Ca3MgIn (Cmcm) / PET-OMAD-S (machine-learned potential) (remark: without LO-TO splitting) / top zone-centre optical mode: 205 cm-1
Ir2Cu3Al3 (P3m1) / SevenNet-0 (machine-learned potential) (remark: without LO-TO splitting) / top zone-centre optical mode: 325 cm-1
Mn₃Sb₂ (R3̄m) / r²SCAN (remark: doubtful; without LO-TO splitting) / top zone-centre optical mode: 224 cm-1
InZnAuSc (F4̄3m) / PET-OMat-S (machine-learned potential) (remark: without LO-TO splitting) / top zone-centre optical mode: 178 cm-1
LaPdGa2Si (Imm2) / GGA-PBEsol (remark: without LO-TO splitting) / top zone-centre optical mode: 336 cm-1
TlKS (P2₁/m) / GGA-PBEsol (remark: without LO-TO splitting) / top zone-centre optical mode: 207 cm-1
BaCo2B2 (I4/mmm) / MACE-MPA-0 (machine-learned potential) (remark: without LO-TO splitting) / top zone-centre optical mode: 555 cm-1
MgLa2N2 (I4/mmm) / GGA-PBEsol (remark: without LO-TO splitting) / top zone-centre optical mode: 403 cm-1